monoclinic HfO2(001) hydroxylated to 7.6 bridged OH groups/nm², surface Hf atom (bonded to 6 O; 1.5 Å below the adsorbate-free surface's top heavy atom) beside the adsorbed product of the step O-H* + (O)2Hf(NEtMe)2* → (O)3Hf(NEtMe)* + HNEtMe (earlier: Hf(NEtMe)4 binds at O-H and loses NEtMe as HNEtMe, then the grafted group loses NEtMe as HNEtMe to another O-H), coverage = 0.95/nm2 | r2SCAN on r2SCAN+rVV10 geometries (remark: the product may have lower forms) | Bader charge on Hf in the ground state: 2.59 e | final-state partial charge on Hf from Bader analysis, including the charge of the core hole: 2.74 e
HfZrO4 in Pc, C on O's site next to La on Zr's site, polar orthorhombic phase, Hf and Zr in alternate (001) planes, charge -1, on the O site with 2 Hf at 2.13 to 2.25 Å and 2 Zr at 2.13 to 2.26 Å | DFT (r2SCAN) | net Bader charge of one hafnium atom located 2.8 Å from the centre of the defect: 2.56 e | net Bader charge of one oxygen atom located 3.0 Å from the centre of the defect: -1.35 e | net Bader charge of one oxygen atom located 3.1 Å from the centre of the defect: -1.31 e | average Bader charge of 2 O atoms 3.2 Å from the defect center: -1.31 e | net Bader charge of one oxygen atom located 3.3 Å from the centre of the defect: -1.34 e | net Bader charge of one oxygen atom located 3.7 Å from the centre of the defect: -1.31 e